Q: What does PBEsol ΔSCF on r2SCAN+rVV10 geometries give for a C atom (in C2HO3Ru; bonded to O and Ru; one of 2 alike) of the adsorbed product of the step O-Ru(C5H5)(CO)2* + H2O → O-Ru(OH)(CO)2* + CpH (earlier: RuCpEt(CO)2 binds at O-H and loses Et as C2H6) on α-cristobalite SiO2(101) with 4.9 Q³ silanols/nm² (coverage 0.61 per nm²) (remark: its lab check passed, but had no case like this; the product may have lower forms; less sure, as electrons probably drifted into a level that the hole pulls down)?
A: The C 1s binding energy (referenced to the vacuum level of the adsorbate-free surface, calibrated to one measured line) is 293.86 eV.

Q: What does r2SCAN ΔSCF on r2SCAN+rVV10 geometries give for a C atom (in C2H3O; bonded to O and C, and to Si and Ni of the surface) of reacted acetic acid (split into C2H3O (on Ni and Si) and OH (on Si)) on clean NiSi(010) surface (indexed in Pnma with b as the shortest axis) (coverage 0.89 per nm²) (remark: its lab check passed, but had no case like this; the thin slab distorts; the surface is metastable, as it has a lower form; other products may be lower)?
A: The C 1s core-level binding energy relative to EF (calibrated against one experimental peak) is 284.34 eV.

Q: What does PBEsol ΔSCF on r2SCAN+rVV10 geometries give for a C atom (in CH3S; bonded to 3 H and S) of reacted MeSH (split into CH3S (on Mo) and H (on Mo)) on Mo(110) with half a monolayer of O adsorbed at three-fold hollows in a (2×1) pattern (coverage 0.89 per nm²) (remark: its lab check passed, but had no case like this; other products may be lower)?
A: The C 1s core-level binding energy relative to EF (calibrated against one experimental peak) is 284.54 eV.

Q: What does RPBE ΔSCF on r2SCAN+rVV10 geometries give for a C atom (bonded to 3 H and C) of intact adsorbed EtCOOH on pristine RuAl (110) facet (coverage 1.00 per nm²) (remark: its lab check passed, but had no case like this)?
A: The C 1s core-level binding energy relative to EF (calibrated against one experimental peak) is 284.66 eV.

Task: estimate the RPBE ΔSCF on r2SCAN+rVV10 geometries result for a C atom (bonded to 3 H and Si; one of 3 alike) of gaseous hydroxytrimethylsilane (SiMe3(OH)) (isolated molecule).
Answer: C 1s core-electron binding energy (CEBE) relative to vacuum after calibration to a single measured line 289.86 eV and C 1s binding energy shift relative to C bonded to 4 H in gas-phase CH4 -0.98 eV

Task: estimate the HSE06 ΔSCF on r2SCAN+rVV10 geometries result for a C atom (in C5H13AlO; bonded to 3 H and Al; one of 2 alike) of reacted AlMe2(OiPr) (turned into C5H13AlFO (with F from the slab, on Si)) on Si(100)-(2×1), with one F on each dimer atom (coverage 0.85 per nm²) (remark: its lab check passed, but had no case like this; other products may be lower).
Answer: C 1s binding energy (referenced to the vacuum level of the adsorbate-free surface, calibrated to one measured line) 288.92 eV

Task: estimate the RPBE ΔSCF on r2SCAN+rVV10 geometries result for a C atom (bonded to 3 H, and to Ir of the surface) of intact adsorbed CH3 on Ir(111) (clean surface) (coverage 0.98 per nm²).
Answer: C 1s core-level binding energy relative to EF (calibrated against one experimental peak) 282.65 eV

Q: What does PBEsol ΔSCF on r2SCAN+rVV10 geometries give for a C atom (in C5H15N2Si; bonded to 3 H and N; one of 4 alike) of the adsorbed product of the step N-H* + SiMe2(NMe2)2 → N-SiMe(NMe2)2* + CH4 on β-Si3N4(0001) with 6.0 NH2 and 6.0 NH per nm² (coverage 0.67 per nm²) (remark: its lab check passed, but had no case like this; the product may have lower forms)?
A: The C 1s binding energy (referenced to the vacuum level of the adsorbate-free surface, calibrated to one measured line) is 289.78 eV.

Q: What does r2SCAN ΔSCF on r2SCAN+rVV10 geometries give for a C atom (bonded to H and 2 C, and to 2 W of the surface; one of 2 alike) of intact adsorbed pyrrole on bare W(110) (coverage 0.88 per nm²) (remark: its lab check passed, but had no case like this)?
A: The C 1s core-level binding energy relative to EF (calibrated against one experimental peak) is 284.31 eV.

Task: estimate the RPBE ΔSCF on r2SCAN+rVV10 geometries result for a C atom (in C5CrO5; bonded to O and Cr; one of 3 alike) of reacted Cr(CO)6 (split into C5CrO5 (on Ru) and CO (on Ru)) on Ru(0001) surface with a 1/4 ML p(2×2) oxygen adlayer in hcp hollow sites (coverage 0.99 per nm²) (remark: its lab check passed, but had no case like this; other products may be lower).
Answer: C 1s core-level binding energy relative to EF (calibrated against one experimental peak) 285.62 eV

Task: estimate the HSE06 ΔSCF on r2SCAN+rVV10 geometries result for a C atom (bonded to H and 2 C; one of 4 alike) of intact adsorbed MgCp2 on amorphous HfO2 with 6.7 OH groups/nm² (coverage 0.84 per nm²) (remark: its lab check passed, but had no case like this; one small patch, and a learned potential made the glass; partly dissociated, with a bond stretched by over 18%).
Answer: C 1s binding energy (referenced to the vacuum level of the adsorbate-free surface, calibrated to one measured line) 287.77 eV

Q: What does r2SCAN ΔSCF on r2SCAN+rVV10 geometries give for a C atom (bonded to 3 H and C) of intact adsorbed EtSH on Al(111) (clean surface) (coverage 0.91 per nm²) (remark: its lab check passed, but had no case like this; the hole is probably overscreened in this small cell)?
A: The C 1s core-level binding energy relative to EF (calibrated against one experimental peak) is 285.77 eV.